With r²SCAN, we obtain for Sc₃IrO (Cmcm, No. 63) an imaginary part of the interband dielectric function at 3 eV of 10 and an imaginary part of the interband dielectric function at 5 eV of 8.4.

With r²SCAN, we obtain for Cu₅Zn₅Ga₂ (R3̄m, No. 166) an imaginary part of the interband dielectric function at 3 eV of 16 and an imaginary part of the interband dielectric function at 5 eV of 5.1.